Computed values

When antipolar orthorhombic (Pbca) HfO2 doped with 3.12 cat.% Mg, charge-compensated by oxygen vacancies on 1.56% of the O sites (on a (001) polar-phase template at +2% epitaxial strain, in its own energetically favored orientation, one Hf31MgO63 quasirandom configuration) is calculated with r²SCAN (remark: not checked against measurements), the relative energy (polar Pca2_1 film = 0) is -20.5 meV per formula unit.
When tetragonal (P42/nmc) ZrO2 with Ti on 12.5% of the cation sites (clamped to the polar phase's (111) plane at -2% biaxial strain, in its own lowest orientation, one quasi-random Zr28Ti4O64 cell) is calculated with r²SCAN+rVV10 (remark: this method missed its lab check; the tetragonal cell is distorted, and is tetragonal only on average), the relative energy (polar Pca2_1 film = 0) is -16.0 meV per formula unit.
When lanthanum-doped tetragonal HfO2 (space group P42/nmc) with La on 6.25% of its cation sites and compensating vacancies on 1.56% of its O sites (on a (001) polar-phase template at -3% epitaxial strain, in its own energetically favored orientation, one Hf30La2O63 quasirandom configuration) is calculated with r²SCAN (remark: the same calculation in r2SCAN+rVV10 missed its lab check; the tetragonal cell is distorted, and is tetragonal only on average), the relative energy (polar Pca2_1 film = 0) is 33.8 meV per formula unit.
When Sr-doped polar orthorhombic ZrO2 (Pca2₁) with Sr on 6.25% of cation sites and charge-compensating vacancies on 3.12% of O sites (on a (111) polar-phase template at 0% epitaxial strain, in its own energetically favored orientation, one Zr30Sr2O62 quasirandom configuration) is calculated with LDA (remark: not checked against measurements), the relative energy (polar Pca2_1 film = 0) is 0.0 meV per formula unit.